DFT results

formula & symmetry & system & theory & calculated electronic band gap [eV] \\
\hline
LaRh2O6 & P-31m & +2.4% (10-10) biaxial strain & DFT-r2SCAN & 0.00 \\